crystal	space group	system	method	remark	result
Fe₂AsPTe₆	-	2D form	PBE	doubtful	workfunction 4.70 eV
W₂MoSi₆ (100) surface	No. 12	15.6-Å-thick slab	RPBE	doubtful: it includes the strain energy of another functional's geometry	surface energy σ 2.43 J/m^2
LaYNb₂O₈	No. 5	Sn incorporated on the Nb sublattice (site 2 of 2), 1-in-4 replacement	PBEsol	-	net spin magnetization integrated over the cell 1 Bohr magnetons; largest single-site spin moment (m_max) 0.185 Bohr magnetons
Sn₂CGe	No. 186	-	PET-OMat-S (machine-learned potential)	-	cell volume per atom 22.8 Å³/atom
Ba₂ZnMoO₆	No. 225	-	HSE06	-	computed largest energy gap near the Fermi level 3.571 eV; computed occupied-unoccupied gap 3.571 eV
Hf₂TaNbTi₄O₁₆	No. 44	-	r2SCAN	-	total magnetic moment per atom 0.08 μB per atom
Ge2SSe	-	sheet	HSEsol	-	EA 3.10 eV
ordered Cu₂Sb₀.₅As₀.₅	No. 99	-	PBE	-	lattice parameter a 3.934 Å; unit-cell edge length c 6.036 Å